First-principles data

CoAl (space group Pm-3m), one B atom captured by the Al monovacancy, B next to 8 Co and 6 Al; PBEsol on rescaled r2SCAN geometries (remark: not checked against measurements; run without spin, though r2SCAN would give the crystal moments); binding energy of interstitial B to the vacancy (positive if they attract, without zero-point energy): 4.49 eV; binding energy of interstitial B to the vacancy (positive if they attract, with zero-point energy from r2SCAN): 4.59 eV
TiN (space group Fm-3m), one B atom captured by the Ti monovacancy, B next to 3 N; PBEsol on rescaled r2SCAN geometries (remark: not checked against measurements); binding energy of interstitial B to the vacancy (positive if they attract, without zero-point energy): 3.90 eV; binding energy of interstitial B to the vacancy (positive if they attract, with zero-point energy from r2SCAN): 3.88 eV
TiAl (space group P4/mmm), one B atom captured by the Al monovacancy, B next to 8 Ti and 4 Al; PBEsol on rescaled r2SCAN geometries (remark: not checked against measurements; run without spin, though r2SCAN would give the crystal moments); binding energy of interstitial B to the vacancy (positive if they attract, without zero-point energy): 1.32 eV; binding energy of interstitial B to the vacancy (positive if they attract, with zero-point energy from r2SCAN): 1.41 eV
TiSi2 (space group Fddd), B trapped at a vacancy of Si, B next to 3 Si and 3 Ti; PBEsol on rescaled r2SCAN geometries (remark: not checked against measurements); binding energy of interstitial B to the vacancy (positive if they attract, without zero-point energy): 1.35 eV; binding energy of interstitial B to the vacancy (positive if they attract, with zero-point energy from r2SCAN): 1.37 eV
Ni3Al (space group Pm-3m), one B atom captured by the Al monovacancy, B next to 8 Ni; RPBE on rescaled r2SCAN geometries (remark: not checked against measurements; run without spin, though r2SCAN would give the crystal moments); binding energy of interstitial B to the vacancy (positive if they attract, without zero-point energy): 0.25 eV; binding energy of interstitial B to the vacancy (positive if they attract, with zero-point energy from r2SCAN): 0.33 eV